According to DFT-r2SCAN, substitutional gallium on the lead site (GaPb) (site 1 of 3) in SrPb3Ti4O12 (Amm2) (1 of 6 replaced) has a net spin magnetic moment per cell of 1 Bohr magnetons and a maximum atom-resolved spin moment of 0.220 Bohr magnetons.

According to DFT (LDA), the (101) V8Cr surface (I4/mmm) (8.4-Å-thick slab) has a workfunction of 4.09 eV.

At the DFT-HSE06 level, a neutral tellurium vacancy (VTe) in Sc8As3Te3Se (R-3m) (relative to the pure elements, supercell of 30 atoms) (remark: doubtful: it includes the strain energy of another functional's geometry) shows an E_form of 3.63 eV.

At the DFT-r2SCAN level, substitutional antimony on the germanium site (SbGe) in K3H2GeNO3 (P-1) (1 of 4 replaced) shows a net spin magnetic moment per cell of 1 Bohr magnetons and a maximum atom-resolved spin moment of 0.216 Bohr magnetons.

According to SCAN+rVV10, a 2D slab of ScSe2 (P-1) (3-layer-thick film) has a calculated minimum direct band gap of 1.941 eV.

According to vdW-DF-cx, a film with its surfaces parallel to the (001) planes of SrPd5Bi2 (with a thickness of about 12 Å, orientation given in the ordered crystal's own axes) has a workfunction of 4.35 eV.

At the DFT-HSE06 level, substitutional strontium on the lanthanum site (SrLa) in Ca2Mg3La (P4/mmm) (1 of 4 replaced) shows a substitution energy of 0.22 eV.

At the DFT-r2SCAN level, Mg2Al3GaO8 (Cm) shows an average ε_∞ of 3.090 and an orientationally averaged refractive index in the long-wavelength limit of 1.758.

At the DFT-HSE06 level, inverse spinel NiCo2O4 (Imma) shows a maximum atom-resolved spin moment of 2.534 Bohr magnetons.

According to DFT-HSE06, Sc2Cr2CSi2 (C2/m) has a D(E) averaged from about 0.2 eV below to about 0.2 eV above E_F of 0.197 states/eV per atom.

At the DFT-HSE06 level, Sc2FePt (Fm-3m) (remark: doubtful: a missing or small moment may come from starting with too little spin, or none) shows a D(E) averaged from about 0.4 eV below to about 0.4 eV above E_F of 0.260 states/eV per atom.

According to DFT-PBEsol, a neutral copper-on-arsenic antisite defect (CuAs) in SrCuAs (I4_1md) (relative to the pure elements, supercell of 54 atoms) has an E_form of 2.75 eV.

According to DFT-r2SCAN, the (100) Co2Pd2Ni5 surface (C2/m) (10.2-Å-thick slab) has a magnetic moment per atom of 0.94 μ_B/atom.

According to DFT-r2SCAN, substitutional copper on the zinc site (CuZn) (5-fold site) in Sr2ScPt4Zn3 (C222) (1 of 9 replaced) has a D(E) averaged from about 0.4 eV below to about 0.4 eV above E_F of 0.415 states/eV per atom.

At the BLYP level, MnPd4Pt (C2/m) (remark: not the ground state; doubtful: it includes the strain energy of another functional's geometry) shows a formation energy referenced to the C2/m phases of MnPt5 and MnPd5 of -15.89 meV atom⁻¹.

At the DFT-r2SCAN level, NiAgBi2 (P-3m1) shows a mean atomic volume of 22.6 A^3/atom.

According to r2SCAN+D3(BJ), a 2D slab of VTe2H (R3m) (1L nanosheet) has a CBM depth below vacuum of 4.04 eV.

According to PBE0, TiVMo2O10 (P4) has a calculated occupied-unoccupied gap of 3.366 eV and a maximum atom-resolved spin moment of 1.005 Bohr magnetons.

According to DFT-r2SCAN, Zr2Ti3CrN6 (Amm2) has a D(E) averaged from about 0.4 eV below to about 0.4 eV above E_F of 0.357 states/eV per atom, a degree of spin polarisation around E_F of -2.84 % and a maximum atom-resolved spin moment of 2.852 Bohr magnetons.

According to DFT-PBEsol, the (11-20) surface of CaLaNi4Ge2 (P-6m2) (8.1 Å film) has a surface energy per unit area of 1.46 J m-2.

According to HISS, the (11-20) HfPdNiAl surface (P-3m1) (10.4-Å-thick slab) has a D(E) averaged from about 0.2 eV below to about 0.2 eV above E_F of 0.401 states/eV per atom.

At the DFT-HSE06 level, substitutional tin on the lead site (SnPb) in La5Pb3Sb (P6_3/mcm) (x_Sn = 8.33%) shows a D(E) averaged from about 0.4 eV below to about 0.4 eV above E_F of 0.494 states/eV per atom.

At the r2SCAN+D4 level, SbTeI (C2/m) shows a calculated maximum bandgap in the neighbourhood of the Fermi energy of 0.912 eV and a calculated occupied-unoccupied gap of 0.912 eV. In the lab, SbTeI (phase not stated) shows an optical gap of 1.28 eV (in the basal plane, light polarised E perpendicular to c).

According to DFT-HSE06, the (001) surface of Nb2W2Mo3 (C2/m) (7.0 Å film) has a calculated VBM–CBM gap of 0.00 eV.

At the DFT-r2SCAN level, the (11-20) surface of RbAlPH (P63mc) (5.9 Å film) shows a calculated VBM–CBM gap of 1.31 eV.

According to DFT-PBEsol, NiAuSn8Sb10 (Cmmm) has a formation energy from the elements of 0.02 eV per atom.

According to DFT-PBEsol, VPd2Zn (P4/mmm) has a formation energy from the elements of -0.39 eV per atom.

At the DFT-PBEsol level, the (100) CrIr surface (Cmmm) (8.6-Å-thick slab) shows a calculated VBM–CBM gap of 0.00 eV.

According to DFT-PBEsol, Ru substituting for Fe in Ti2FeIr (P4/mmm) (1 in 8) has a length of lattice vector a of 2.990 Å, a c-axis length of 6.126 Å, an average nearest-neighbor distance at the 8-coordinate dopant site of 2.589 Å and a relative change in mean atomic volume of 0.780 %.

According to DFT-HSE06, the (100) FeB surface (Cmcm) (5.7-Å-thick slab) (remark: doubtful: it includes the strain energy of another functional's geometry) has a surface energy per unit area of 2.87 J m-2.

At the DFT-PBEsol level, Hf4RhPd (Cmmm) shows a mean atomic volume of 18.5 A^3/atom.

At the DFT-HSE06 level, the (100) ordered In0.5Ga0.5As surface (P-4m2) (14.5-Å-thick slab) shows a calculated minimum direct band gap of 1.177 eV. As measured, In0.5Ga0.5As (alloy, F-43m) has a band gap of 0.72 eV (polycrystal, 300 K, direct, n = 5e16 to 2.5e18 cm-3, photoconductivity).